Simulation summary

TaGe2 [P6222] (-1.5% uniaxial strain along [0001]) was studied in optB88-vdW (remark: doubtful), where its energy relative to the unstrained structure equals 4.257 meV atom⁻¹.
Within GGA-PBE, Mg2SnSiO6 [R3, No. 146] (biaxially strained by +1.5% in the (0001) plane) is found to have an energy relative to the unstrained structure of 5.630 meV atom⁻¹ and an average in-plane stress (tensile positive) of 6.056 GPa.
β-tin (biaxially strained by +1% in the (001) plane) was studied in PET-OMat-S (machine-learned potential), where its energy relative to the unstrained structure equals 1.952 meV atom⁻¹ and its average in-plane stress (tensile positive) equals 1.095 GPa.
Within MACE-MPA-0 (machine-learned potential), VTaCSi [R3m, No. 160] (biaxially strained by +2.4% in the (0001) plane) is found to have an energy relative to the unstrained structure of 11.73 meV atom⁻¹ and an average in-plane stress (tensile positive) of 6.012 GPa.